We ran r2SCAN on ZnGaPS in R3m and found that its NLO coefficient d_powder is 19.2 pm/V, its largest nonlinear optical coefficient d with fundamental and second harmonic polarised in the same direction is 28.2 pm/V and its Miller's rule coefficient Δ is 0.079 pm/V.